{"compound": "trigonal HfNb2Ti3N6", "space_group": "P312", "method": "HSE06 hybrid DFT", "atomic volume [Å³/atom]": 10.4}
{"compound": "tetragonal Fr2MnI2Cl4", "space_group": "I4/mmm", "system": "under biaxial strain of -1% in the (001) plane", "method": "TASK", "largest atomic spin magnetic moment [μB]": 3.617}